Calculated properties

Formula & System & Method & Remark & E$_{final}$ − E$_{initial}$ (relaxed slab + outgoing species at rest vs. untouched slab + free projectile) [eV] \\
\hline
p(2×2)-reconstructed Si(100) (initially bare, buckled dimers) after an uptake of 10.2 Cl atoms nm⁻² & one impact of a neutral 35 eV Ar atom, normal incidence, aim point 0.1 Å from the highest-lying Si, line–atom distances 1.85 Å (Cl, 1.0 Å above top) and 0.10 Å (Si, at top), 0 K slab & r2SCAN+rVV10 on r2SCAN geometries & not checked against measurements; one trajectory, not a mean & 1.92 \\